Simulation summary

When a random hcp Ru0.667Mo0.333 alloy is calculated with DFT (r2SCAN), the mean Bader charge of Ru is -0.29 e and the mean Bader charge of Mo is 0.58 e.
When the Ru-Ti compound RuTi in Pm-3m is calculated with DFT (r2SCAN), the mean Bader charge of Ru is -1.45 e and the mean Bader charge of Ti is 1.45 e.